Simulation summary

At the rev-vdW-DF2//r²SCAN+rVV10 level, the reaction O-H* + WF6 → O-WF5* + HF (first ligand exchange) on OH-covered bixbyite Y$_{2}$O$_{3}$(111), bridging OH site density 3.1 per nm² (1.94 nm² slab cell) (remark: not checked against measurements; a more strongly bound state lies off this path) shows an adsorption energy before reaction (negative if bound) of -2.76 eV. At the HSE06-D3(BJ)//r²SCAN+rVV10 level, the ligand transfer F* + GeCl4 → Cl* + GeFCl3, which hands Cl to a top La atom (originally bonded to 9 F) on LaF$_{3}$ (0001) (lateral cell area of 1.33 nm²) (remark: not checked against measurements; other bonds change too) shows an adsorption energy before reaction (negative if bound) of -0.76 eV, an energy of the separated products relative to the separated reactants of -0.12 eV, a ΔE$_{rxn}$ (separated reactants → adsorbed products, before desorption) of -1.09 eV and a product desorption energy of 0.97 eV. At the HSE06-D3(BJ)//r²SCAN+rVV10 with a ωB97M-V cluster correction level, the reaction N-H* + SiH(NMe2)3 → N-SiH(NMe2)2* + HNMe2 (first ligand exchange) on α-cristobalite SiO2(101) with 4.9 NH2 per nm² (1.63 nm² cell) (remark: not checked against measurements; the surface is metastable, as it has a lower form) shows a reactant adsorption energy (negative if bound) of -0.89 eV, an E$_{rxn}$ (non-interacting reactants to non-interacting products) of -0.44 eV, an energy of the adsorbed products relative to the separated reactants, prior to desorption of -0.93 eV and a desorption energy of the gas-phase product of 0.49 eV. At the RPBE//r²SCAN+rVV10 level, the etch step (*Si)2(*SiBr)SiBr + Cl2(g) → (*Si)2SiBrCl + *SiBrCl (Cl2 breaking the Si-Si dimer bond) on Br-terminated Si(100)-(2×1) (one Br per dimer atom) (periodic slab with a lateral area of 1.18 nm²) (remark: not checked against measurements) shows a reactant adsorption energy (negative if bound) of 0.11 eV and a reaction energy from separated reactants to product of 0.66 eV. According to rev-vdW-DF2//r²SCAN+rVV10, the etch step (*Ge)2(*GeH)GeH + H2O(g) → (*Ge)2GeH(OH) + *GeH2 (H2O breaking the Ge-Ge dimer bond) on H-terminated Ge(100)-(2×1) (one H per dimer atom) (periodic slab with a lateral area of 1.28 nm²) (remark: not checked against measurements) has a reactant adsorption energy (negative if bound) of -0.23 eV. At the RPBE//r²SCAN+rVV10 level, the etch step CH2F2(g) → CH2F (on 1 O) + F (on 1 W) (CH2F2 breaking its C-F bond) on WO$_{3}$(001) (monoclinic phase, bare surface) (lateral cell area of 1.08 nm²) (remark: not checked against measurements) shows an adsorption energy before reaction (negative if bound) of 0.14 eV and a reaction energy from the separated reactants to the product of 0.44 eV. According to r²SCAN+rVV10, the reaction N2(g) → N2* (addition to dangling bonds; one N atom bonds to each site) at two top atoms that face each other across a trough (bare Si and bare C) on otherwise H-covered 4H-SiC(11-20) (1.07 nm² slab cell) (remark: not checked against measurements; one of the step's bonds has already formed) has an adsorption energy before reaction (negative if bound) of -0.60 eV. According to ωB97M-V//r²SCAN+rVV10, the reaction O-H* + ZnEt2 → O-ZnEt* + C2H6 (first ligand exchange) on GaAs(110) with Ga-OH and As-H surface groups, one on each top Ga and As atom (1.35 nm² slab cell) (remark: not checked against measurements) has an adsorption energy before reaction (negative if bound) of -0.88 eV, a reaction energy with both reactants and products at infinite separation of -1.34 eV, a ΔE$_{rxn}$ from the separated reactants to the adsorbed products, prior to desorption of -1.63 eV and a desorption energy of the gaseous product of 0.29 eV. According to RPBE//r²SCAN+rVV10, the reaction O-AlMe2* + H2O → O-AlMe(OH)* + CH4 (co-reactant's ligand exchange; following O-H* + AlMe3 → O-AlMe2* + CH4; the grafted Al is bonded to one O and one OH of the surface) on amorphous HfO2 with 6.7 OH per nm² (1.19 nm² cell) (remark: not checked against measurements; one patch of a glass that a learned potential made) has an adsorption energy before reaction (negative if bound) of 0.05 eV and an E$_{rxn}$ at the most stable site found (separated products vs. separated reactants) of -1.42 eV. At the RPBE//r²SCAN+rVV10 level, the etch step (*C)CH3 + H(g) → *C• + CH4(g) (H• breaking the last C-C back bond; once the site has reacted with 2 H2) on diamond(100)(2×1) with each dimer atom capped by one H (lateral cell area of 1.01 nm²) (remark: not checked against measurements) shows an adsorption energy before reaction (negative if bound) of 0.08 eV, an energy of the separated products relative to the separated reactants of -4.64 eV, a ΔE$_{rxn}$ (separated reactants → adsorbed products, before desorption) of -4.54 eV and a product desorption energy of -0.10 eV. According to ωB97M-V//r²SCAN+rVV10, the reaction AsH3(g) + Cl* → AsH2* + HCl(g) (exchange with a surface group; the molecule's H atom bonds to the surface group's Cl atom, and the rest of the molecule stays on the surface) at a surface In atom on otherwise clean InP(110) surface (neighbouring P atom carrying H, lateral cell area 1.47 nm²) (remark: not checked against measurements) has an adsorption energy before reaction (negative if bound) of -0.89 eV, a reaction energy with both reactants and products at infinite separation of 0.82 eV, a ΔE$_{rxn}$ from the separated reactants to the adsorbed products, prior to desorption of 0.37 eV and a desorption energy of the gaseous product of 0.45 eV. At the HSE06-D3(BJ)//r²SCAN+rVV10 with a ωB97M-V cluster correction level, the etch step (*N)3Si(NH2) + HF(g) → (*N)2SiF(NH2) + *NH (HF breaking the Si-N back bond) on NH$_{2}$/NH-terminated β-Si$_{3}$N$_{4}$(10-10) (4.5 NH$_{2}$/nm², 4.5 NH/nm²) (periodic slab with a lateral area of 1.32 nm²) (remark: not checked against measurements) shows a reactant adsorption energy (negative if bound) of -0.85 eV and a reaction energy from separated reactants to product of -0.45 eV. According to HSE06-D3(BJ)//r²SCAN+rVV10, the reaction N2H4(g) → N2H3* + H* (dissociative adsorption; N2H3 goes to the In atom and H to the N atom) at two top atoms that face each other across a trough (bare In and bare N) on clean InN (10-10) facet (1.61 nm² slab cell) (remark: not checked against measurements) has an adsorption energy before reaction (negative if bound) of -1.81 eV and a reaction energy relative to the separated reactants of -2.39 eV. According to RPBE//r²SCAN+rVV10, the ligand transfer F* + Al(CH3)3 → CH3* + AlF(CH3)2, which hands CH3 to a top Al atom (originally bonded to 3 O and 3 F; already with 1 CH3 in place of as many F) on fluorinated α-Al2O3(0001), with 15.3 F per nm² (1.37 nm² cell) (remark: not checked against measurements) has an adsorption energy before reaction (negative if bound) of 0.26 eV and an overall reaction energy for the lowest-energy surface structure found, separated reactants to separated products of 1.29 eV.